First-principles data

The (11-20) surface of AlBAs2 (space group R3m) (3.7 Å film) was studied in DFT-PBEsol, where its surface energy σ equals 0.53 J/m2. Within r2SCAN-L, the (10-10) surface of Zr2Ga (space group P63/mmc) (4.2 Å film) (remark: doubtful: it includes the strain energy of another functional's geometry) is found to have a surface energy σ of 1.83 J/m2. Within PET-OMat-S (machine-learned potential), the FeNi$_2$Pt (100) surface (space group No. 139) (3.6 Å thin film) is found to have a surface energy σ of 2.21 J/m2. the CsF$_2$Tl (001) surface (space group No. 12) (10.8 Å thin film) was studied in DFT (LDA) (remark: doubtful: it includes the strain energy of another functional's geometry), where its surface energy σ equals 0.39 J/m2. Within optPBE-vdW, the Co$_2$Rh (100) surface (space group No. 129) (10.3 Å thin film) (remark: doubtful: it includes the strain energy of another functional's geometry) is found to have a surface energy σ of 2.38 J/m2. Within DFT (LDA), the Au$_8$Ge (110) surface (space group No. 139) (18.5 Å thin film) (remark: doubtful: it includes the strain energy of another functional's geometry) is found to have a surface energy σ of 1.66 J/m2. Within WC, the NOSc$_2$ (001) surface (space group No. 15) (6.7 Å thin film) (remark: doubtful: it includes the strain energy of another functional's geometry) is found to have a surface energy σ of 1.46 J/m2. Within DFT-r2SCAN, the CuIn$_4$Pt$_2$ (11$\bar{2}$0) surface (space group No. 166) (8.6 Å thin film) is found to have a surface energy σ of 0.93 J/m2. The (311) surface of L12 Pd3Sn (space group Pm-3m) (4.8 Å film) was studied in DFT-PBEsol, where its surface energy σ equals 1.61 J/m2. Within DFT-PBEsol, the (110) surface of CoCu2Al2 (space group I4mm) (6.3 Å film) is found to have a surface energy σ of 1.56 J/m2. The (010) surface of Rb2AgTaS4 (space group Fddd) (13.5 Å film) was studied in DFT-r2SCAN, where its surface energy σ equals 0.23 J/m2. Within BEEF-vdW, the Ca$_2$CdPt$_2$ (010) surface (space group No. 71) (11.6 Å thin film) (remark: doubtful: it includes the strain energy of another functional's geometry) is found to have a surface energy σ of 0.93 J/m2. Within DFT-HSE06, the AuMgY$_2$ (110) surface (space group No. 123) (12.9 Å thin film) (remark: doubtful: it includes the strain energy of another functional's geometry) is found to have a surface energy σ of 1.07 J/m2. The (110) surface of CrMnCoSi (space group F-43m) (5.9 Å film) was studied in MACE-MPA-0 (machine-learned potential), where its surface energy σ equals 2.05 J/m2. Within DFT-HSE06, the Mo$_3$NbW$_2$ (010) surface (space group No. 65) (14.2 Å thin film) (remark: doubtful: it includes the strain energy of another functional's geometry) is found to have a surface energy σ of 4.46 J/m2. The (110) surface of AuCu2Zn (space group Pmm2) (8.7 Å film) was studied in HSE12s (remark: doubtful: it includes the strain energy of another functional's geometry), where its surface energy σ equals 0.95 J/m2. Within DFT-r2SCAN, the As$_2$SSc$_6$ (110) surface (space group No. 12) (10.6 Å thin film) is found to have a surface energy σ of 1.49 J/m2. Within DFT-HSE06, the (110) surface of Mo4Rh5Zn (space group P4/mmm) (5.8 Å film) (remark: doubtful: it includes the strain energy of another functional's geometry) is found to have a surface energy σ of 2.98 J/m2. Within DFT-r2SCAN, the AgF$_2$Na (100) surface (space group No. 12) (5.4 Å thin film) is found to have a surface energy σ of 0.26 J/m2. Within DFT-PBEsol, the AgGa$_2$Pd$_2$Sc (10$\bar{1}$0) surface (space group No. 164) (7.6 Å thin film) is found to have a surface energy σ of 1.54 J/m2. Within TM, the Cd$_2$OTe (110) surface (space group No. 122) (6.1 Å thin film) (remark: doubtful: it includes the strain energy of another functional's geometry) is found to have a surface energy σ of 0.52 J/m2. the RuTa$_5$ (110) surface (space group No. 123) (6.8 Å thin film) was studied in PET-OMat-S (machine-learned potential), where its surface energy σ equals 2.43 J/m2. Within DFT-HSE06, the CoCu$_5$Ti$_6$ (010) surface (space group No. 35) (19.4 Å thin film) (remark: doubtful: it includes the strain energy of another functional's geometry) is found to have a surface energy σ of 1.77 J/m2. the Fe$_6$Ge$_6$Mg (10$\bar{1}$1) surface (space group No. 191) (11.3 Å thin film) was studied in CHGNet 0.3.0 (machine-learned potential), where its surface energy σ equals 0.69 J/m2. Within DFT-r2SCAN, the InPd$_3$Sn (100) surface (space group No. 12) (4.9 Å thin film) is found to have a surface energy σ of 0.90 J/m2. the AsB$_4$P$_2$Sb (010) surface (space group No. 8) (6.7 Å thin film) was studied in DFT-r2SCAN, where its surface energy σ equals 1.50 J/m2. Within DFT-HSE06, the Ca$_3$Si$_4$Zn$_2$ (010) surface (space group No. 12) (4.1 Å thin film) (remark: doubtful: it includes the strain energy of another functional's geometry) is found to have a surface energy σ of 0.98 J/m2. the In$_3$ScZr$_3$ (0001) surface (space group No. 176) (7.3 Å thin film) was studied in DFT-PBEsol, where its surface energy σ equals 1.34 J/m2. Within r2SCAN+rVV10, the CoO$_5$SrTe (110) surface (space group No. 15) (10.4 Å thin film) (remark: doubtful: it includes the strain energy of another functional's geometry) is found to have a surface energy σ of 0.92 J/m2. Within r2SCAN+SOC, the (110) surface of Pt (space group I4/mmm) (11.9 Å film) (remark: doubtful: it includes the strain energy of another functional's geometry) is found to have a surface energy σ of 1.53 J/m2. Experimentally, Pt (Fm-3m) has a mean surface energy of 2.28 J/m² (solid at melting point). Within SG4, the P$_5$Sb (001) surface (space group No. 11) (5.4 Å thin film) (remark: doubtful: it includes the strain energy of another functional's geometry) is found to have a surface energy σ of 0.35 J/m2. Within DFT-HSE06, the In$_2$PdSc (001) surface (space group No. 63) (3.6 Å thin film) (remark: doubtful: it includes the strain energy of another functional's geometry) is found to have a surface energy σ of 1.37 J/m2.